First-principles data

Calculations on tetragonal La4GeAs2 (I-42d, tetragonal) with PBEsol yield a density of states within about 0.4 eV of the Fermi level of 0.783 states/eV per atom. Calculations on Ga substituting for Zn (next to 6 Ag and 2 Au) in AuAg5Zn6 (Cmmm) (1 in 18) with LDA yield a density of states within about 0.4 eV of the Fermi level of 0.236 states/eV per atom. With r2SCAN+SOC, we obtain for Pb_Bi in triclinic Bi2La6AsTe3 (P-1, triclinic) (1 out of 6) a density of states within about 0.4 eV of the Fermi level of 0.435 states/eV per atom. With r2SCAN, we obtain for K_Nb in A15 Nb3Ge (Pm-3n, cubic) (1 out of 24) a density of states within about 0.4 eV of the Fermi level of 0.863 states/eV per atom. Calculations on In_Al in tetragonal AlPt3 (P4/mbm, tetragonal) (1 out of 8) with HSE06 yield a density of states within about 0.4 eV of the Fermi level of 0.420 states/eV per atom. With HSE06, we obtain for Cu_Ag in tetragonal Ga3AgCa2Ge4 (P-4m2, tetragonal) (doped with 25% copper) a density of states within about 0.4 eV of the Fermi level of 0.237 states/eV per atom. Calculations on monoclinic Mo2V3TiHf (C2/m, monoclinic) with HSE12s (remark: doubtful: this method may have relaxed the cell to another structure than the given one) yield a density of states within about 0.4 eV of the Fermi level of 0.842 states/eV per atom. With HSE06, we obtain for Ag2Zn5Al (I4/mmm) a density of states within about 0.4 eV of the Fermi level of 0.256 states/eV per atom. Calculations on Cr_W in hexagonal WTaS4 (P-6m2, hexagonal) (1 out of 4) with rev-vdW-DF2 yield a density of states within about 0.4 eV of the Fermi level of 0.357 states/eV per atom. Calculations on a neutral W vacancy (next to 2 Ge and 8 Si) in W3MoGeSi7 (Imm2) (36-atom cell) with WC yield a density of states within about 0.4 eV of the Fermi level of 0.137 states/eV per atom. Calculations on Sn_Al (next to 12 Al) in rhombohedral Al5Cu2 (R-3m, rhombohedral) (1 out of 35) with OFR2 yield a density of states within about 0.4 eV of the Fermi level of 0.351 states/eV per atom. Calculations on TaRhAl2 (P4/mmm) with r2SCAN yield a density of states within about 0.4 eV of the Fermi level of 0.301 states/eV per atom. Calculations on hexagonal Ru3GdB2 (P6/mmm, hexagonal) with PBEsol+U yield a density of states within about 0.4 eV of the Fermi level of 0.693 states/eV per atom, a spin polarisation near the Fermi level of 5.80 % and a largest spin moment on one atom of 6.928 μB. With r2SCAN, we obtain for Bi_V in Cr3Si-type NiV3 (1 out of 24) a density of states within about 0.4 eV of the Fermi level of 1.180 states/eV per atom. Calculations on Ge_Si in monoclinic Cu5Si (Cm, monoclinic) (1 out of 6) with PBEsol yield a density of states within about 0.4 eV of the Fermi level of 0.298 states/eV per atom. With r2SCAN, we obtain for hexagonal PdTe a density of states within about 0.4 eV of the Fermi level of 0.508 states/eV per atom.